HSE06 on r2SCAN geometries predicts that an O atom (bonded to 3 In; 1.56 Å from the defect) at an O vacancy holding two H (charge +2; as one H on metal and a hydroxyl; the missing O was bonded to 1 In, 1 Ga and 1 Zn; nearest metals Zn at 1.9 Å, Ga at 2.0 Å, In at 2.5 Å, Ga at 2.7 Å and Ga at 3.1 Å) in amorphous InGaZnO4 (a-InGaZnO4) (remark: such values missed their lab check; a learned potential made the glass; the sign means little, as η is near 1) has a quadrupole coupling C_Q of ¹⁷O of 1.70 MHz.